otherwise hydrogen-terminated 4H-SiC(0001) surface with steps one bilayer high, reaction C3H8(g) → CH(CH3)2* + H* (dissociative adsorption) at two neighbouring atoms of a step's edge (bare C and bare C), cell cross-section 2.62 nm² parallel to the surface
functional: HSE06-D3(BJ)//r2SCAN+rVV10
remark: not checked against measurements
ΔE_ads before reaction (negative if bound): -0.33 eV
ΔE_rxn from the separated reactants to the product: -2.33 eV